Simulation summary

Ti5Ge3 [P63/mcm, no. 193], neutral H interstitial defect (H_i), 32-site supercell; PBE; density of states within about 0.4 eV of the Fermi level 0.766 states/eV per atom
TaSiC2 [P63mc, no. 186], neutral C vacancy (VC) (next to 3 Si and 1 Ta), 32-site supercell; PBE; density of states within about 0.4 eV of the Fermi level 0.403 states/eV per atom
Ni3Co3Fe2 [P-4m2, no. 115]; revTPSS; density of states within about 0.4 eV of the Fermi level 0.785 states/eV per atom; spin polarisation near the Fermi level -55.37 %; largest spin moment on one atom 2.798 μB
HfZrSe2Te2 [P-3m1], Nb substituting for Hf, 1 in 4; r2SCAN+rVV10 (remark: doubtful); density of states within about 0.4 eV of the Fermi level 0.300 states/eV per atom
Co3VN [Pm-3m, no. 221]; LDA; density of states within about 0.4 eV of the Fermi level 1.360 states/eV per atom; spin polarisation near the Fermi level 30.56 %; largest spin moment on one atom 1.195 μB
B4N3As [Pmm2], Ge substituting for B (next to 4 N), 12.5% Ge; GFN1-xTB (tight binding); density of states within about 0.4 eV of the Fermi level 0.150 states/eV per atom
TiZrSi2 [Pmn21, no. 31], Ge-for-Si substitution (GeSi) (next to 2 Si, 3 Ti and 4 Zr), sublattice concentration 1/16; r2SCAN+rVV10; density of states within about 0.4 eV of the Fermi level 0.338 states/eV per atom
Al2NiNb [I-4m2, no. 119], Ta-for-Nb substitution (TaNb), Ta doping level: 20%; PBEsol; density of states within about 0.4 eV of the Fermi level 0.792 states/eV per atom
PbZn [Pm-3m, no. 221], Mg-for-Zn substitution (MgZn), sublattice concentration 1/16; AM05; density of states within about 0.4 eV of the Fermi level 0.459 states/eV per atom
Mo2W3N5 [Cm, no. 8], neutral B interstitial defect (B_i), 30-site supercell; LDA; density of states within about 0.4 eV of the Fermi level 0.408 states/eV per atom
C15 W2Hf [Fd-3m, no. 227]; PBE; density of states within about 0.4 eV of the Fermi level 0.456 states/eV per atom
LiAg7 [Fm-3m], In substituting for Ag (next to 12 Ag), 14.3% In; r2SCAN (remark: doubtful); density of states within about 0.4 eV of the Fermi level 0.227 states/eV per atom